VZnO3 (P-1)
functional: r2SCAN+U shifted to the HSE06 gap
RI at 589 nm (31° from the c axis): 1.90
refractive index at 589 nm in a direction 32° from the a axis: 1.96
real part of the refractive index at 589 nm with the electric field 46° off the b axis: 2.12

V2ZrMgO6 (P1)
functional: r2SCAN+U shifted to the HSE06 gap
RI at 589 nm (21° from the c axis): 2.16
real part of the refractive index at 589 nm with the electric field 61° off the b axis: 2.20
refractive index at 589 nm in a direction 24° from the a axis: 2.25

HgCuH2F6 (P2_1/c)
functional: r2SCAN shifted to the HSE06 gap
refractive index nb at 589 nm: 1.47
real part of the refractive index for E ∥ a at 589 nm: 1.49
refractive index along c* at a wavelength of 589 nm: 1.62

ReRb2O2F4 (Cmc2_1)
functional: r2SCAN shifted to the HSE06 gap
real part of the refractive index for E ∥ a at 589 nm: 1.93
refractive index nb at 589 nm: 1.58
refractive index along the c axis at 589 nm: 1.65

Ba3Nb2VO9 (P-3m1)
functional: r2SCAN+U shifted to the HSE06 gap
no(589 nm): 4.67
refractive index along the c axis at 589 nm: 3.96

manganese(II,III) oxide (C2/m)
functional: r2SCAN+U shifted to the HSE06 gap
refractive index along the c axis at 589 nm: 2.38
refractive index nb at 589 nm: 2.42
refractive index along a* (λ = 589 nm): 2.47
lab value: Mn3O4 (hausmannite): refractive index 2.46 (at 671 nm, in the basal plane, Li light); Mn3O4 (hausmannite, I41/amd): refractive index 2.15 (at 671 nm, along c)

NbLiRbBr6 (P-31c)
functional: r2SCAN+rVV10 shifted to the HSE06 gap
no(589 nm): 1.85
refractive index along the c axis at 589 nm: 1.90

RuCrSr4O8 (Cmmm)
functional: r2SCAN+U shifted to the HSE06 gap
real part of the refractive index for E ∥ a at 589 nm: 3.45
refractive index nb at 589 nm: 2.31
refractive index along the c axis at 589 nm: 3.50

RbK2Au3As2 (R-3m)
functional: r2SCAN+rVV10 shifted to the HSE06 gap
no(589 nm): 4.24
refractive index along the c axis at 589 nm: 3.34

Na4ZnMnO6 (C2)
functional: r2SCAN+U shifted to the HSE06 gap
refractive index nb at 589 nm: 0.38
refractive index at 589 nm in a direction 5° from the a axis: 0.38
RI at 589 nm (close to the ab-plane normal): 0.92

V2MgTe2O10 (P-1)
functional: r2SCAN shifted to the HSE06 gap
refractive index at 589 nm in a direction 33° from the a axis: 2.26
RI at 589 nm (55° from the c axis): 2.39
real part of the refractive index at 589 nm with the electric field 33° off the b axis: 2.57

FeCoRbF6 (P-1)
functional: r2SCAN+U shifted to the HSE06 gap
real part of the refractive index at 589 nm with the electric field 59° off the b axis: 1.52
refractive index at 589 nm in a direction 11° from the a axis: 1.54
real part of the refractive index at 589 nm with the electric field 41° off the b axis: 1.54